Crystal	Symmetry	System	Functional	Remark	Result
Ni2Al3	P-3m1	dissolved Re, rich limits set by the pure elements or spontaneous vacancies, ignoring other compounds	RPBE on r2SCAN geometries	the same calculation in r2SCAN missed its lab check	equilibrium activation energy Q for diffusion via Ni vacancies in the Ni-rich limit, measured from its lowest-energy site 4.80 eV; activation energy for Ni-vacancy-mediated diffusion at equilibrium under Al-rich conditions, referenced to the most stable site 2.62 eV
NiAl	Pm-3m	dissolved La, rich limits set by the pure elements or spontaneous vacancies, ignoring other compounds	PBEsol on r2SCAN geometries	the same calculation in r2SCAN missed its lab check; may not be converged with the cell's size; this route is in doubt	equilibrium activation energy Q for diffusion via Ni vacancies in the Ni-rich limit, measured from its lowest-energy site 5.79 eV; activation energy for Ni-vacancy-mediated diffusion at equilibrium under Al-rich conditions, referenced to the most stable site 2.44 eV
orthorhombic Ni2Si	Pnma	iridium impurity atoms dissolved, rich limits set by the pure elements or spontaneous vacancies, ignoring other compounds	PBEsol on r2SCAN geometries	the same calculation in r2SCAN missed its lab check	equilibrium activation energy Q for diffusion via Ni vacancies in the Ni-rich limit, measured from its lowest-energy site 2.57 eV; activation energy for Ni-vacancy-mediated diffusion at equilibrium under Si-rich conditions, referenced to the most stable site 1.63 eV